DFT results

At the DFT-r2SCAN level, TiCo<sub>4</sub>Cu (space group F-43m) (lattice parameters set to TiCo<sub>4</sub>Pt values) (remark: doubtful) shows a net magnetization of 0.95 μB/atom.
According to WC, Fe3CoPdIr (space group P3m1) has a net magnetization of 1.65 μB/atom.
According to DFT-HSE06, FePd8Cu2 (space group C2/m) has a net magnetization of 0.53 μB/atom.
At the r²SCAN+rVV10 level, ZrCrSb (space group Pnma) shows a net magnetization of 0.00 μB/atom.